Task: estimate the HSE06 result for Y on Pb's site in PbZrO3 (space group Pbam) (on the 4h site with 8 O neighbours at a mean 2.73 Å) (remark: the host's gap is unsure; the carriers may be the host's own; this method missed its lab check).
Answer: transition level ε(+/-) measured down from the CBM 0.33 eV

Q: What does HSE06 give for oxygen vacancy in amorphous indium–silicon oxide (In:Si atomic ratio 5:1) (mean over 5 sites with 4 In around the O site) (remark: a learned potential made the glass; not checked against measurements; the RPA puts such levels lower in energy; leaves out sites that trap nothing; some of its traps are shallow in r2SCAN, and may ionise in a larger cell)?
A: The +2/0 thermodynamic charge-state transition level below the conduction band minimum, one site for both charges is 0.10 eV.

Task: estimate the r²SCAN result for interstitial O in amorphous InGaZnO4 (at a site where it rests at charge 0 as a peroxide ion, with O bonded to Ga at 2.00 Å, Zn at 2.28 Å, and O bonded to Ga at 1.93 Å, Zn at 2.14 Å, In at 2.43 Å) (remark: a learned potential made the glass; not checked against measurements, and a related check on crystals missed; a single hole may be bound too weakly; one site in one model).
Answer: transition level ε(0/-) measured down from the CBM 0.90 eV, transition level ε(-/2-) measured down from the CBM 0.88 eV, transition level ε(0/-) measured from the VBM 0.35 eV and transition level ε(-/2-) measured from the VBM 0.37 eV

Q: What does HSE06 (relaxed in HSE06) give for F on O's site in amorphous In-Ga-Zn oxide (In:Ga:Zn = 2:3:1) (at an O site originally bonded to Ga at 1.86 Å, Ga at 1.87 Å, In at 2.30 Å) (remark: a learned potential made the glass; not checked against measurements; one site in one model; one of its charges may have a lower form; includes a lasting rearrangement of the glass)?
A: The transition level ε(+/-) measured down from the CBM is -0.60 eV.